DFT (LDA) predicts that RuFeSi(100) in Cmcm (3.8 Å thick) has a spin polarisation near the Fermi level of 24.86 % and a largest spin moment on one atom of 1.351 μB.
hybrid DFT (HSE06) predicts that a Hf-for-Sc substitution (site 1 of 3) in Sc3MnS6 in R3 (1 of 9 replaced) has a spin polarisation near the Fermi level of 97.18 %, a net spin moment of the cell of 13 μB and a largest spin moment on one atom of 4.465 μB.
DFT-PBEsol gives Mg2ZrNi9 in R-3m (remark: doubtful) a spin polarisation near the Fermi level of -10.76 % and a largest spin moment on one atom of 0.176 μB.
DFT (r2SCAN) gives a neutral Co vacancy in TiIrCoAl in P4mm (32-atom cell) a spin polarisation near the Fermi level of 59.37 % and a largest spin moment on one atom of 1.286 μB.
DFT (LDA) gives MnAu3(100) in I4/mmm (6.0 Å thick) (remark: doubtful) a spin polarisation near the Fermi level of -34.90 %.
HISS gives Ba2TmNbO6 in Fm-3m a spin polarisation near the Fermi level of -100 % and a largest spin moment on one atom of 1.948 μB.
DFT (r2SCAN) gives Mn2Fe3Pt2Ni3(110) in P4mm (3.7 Å thick) (remark: not the ground state; doubtful) a spin polarisation near the Fermi level of -56.79 %.
DFT-PBEsol gives Hg2CuTi-type Mn2CoGe(110) (4.0 Å thick) (remark: doubtful: the run may have ended in a false, metastable or unconverged electronic or spin state) a spin polarisation near the Fermi level of -33.72 %.
DFT-PBEsol predicts that VMoRu(100) in P4/nmm (4.5 Å thick) has a spin polarisation near the Fermi level of 24.50 % and a largest spin moment on one atom of 0.926 μB.
hybrid DFT (HSE06) gives Fe4Pt4Ni(100) in I4/mmm (4.0 Å thick) (remark: doubtful) a spin polarisation near the Fermi level of -19.73 %.
mBEEF predicts that a Fe-for-Nb substitution in Nb4O5 in P42/nmc (1 of 16 replaced) has a spin polarisation near the Fermi level of -0.75 %, a net spin moment of the cell of 1.178 μB and a largest spin moment on one atom of 3.272 μB.
HISS gives a neutral Ni-on-Cu antisite in PtNiCu2 in I4/mmm (32-atom cell) a spin polarisation near the Fermi level of -10.81 % and a largest spin moment on one atom of 1.336 μB.
BEEF-vdW predicts that an isolated sheet of VSnSSe3 in Pm (2 ML) (remark: doubtful) has a spin polarisation near the Fermi level of 60.48 %.
DFT-PBEsol gives Zn substituting for Cu in Ag3CuCo2Sn2 in R-3m (1 in 4) (remark: doubtful) a spin polarisation near the Fermi level of -6.53 %, a net spin moment of the cell of 0.759 μB and a largest spin moment on one atom of 0.130 μB.
DFT (LDA) gives NbCo2Te3 in P21/m (remark: doubtful: differences from other cells or methods may come from unequal k-meshes, smearings or other settings) a spin polarisation near the Fermi level of -30.23 %.
BLYP predicts that a Cr-for-Sn substitution in a sheet of WSnS4 (1 of 6 replaced) has a spin polarisation near the Fermi level of 0.06 %, a net spin moment of the cell of 1.169 μB and a largest spin moment on one atom of 1.723 μB.